Simulation summary

NiPtGe2 (Pmc2_1, #26) | PBE | volume 15.3 Å³/atom
AlGaIn2N4 (Pm, #6), neutral Ga_Al, 32-atom supercell, referenced to the pure elements | MS2 (remark: doubtful: it includes the strain energy of another functional's geometry) | formation energy 1.78 eV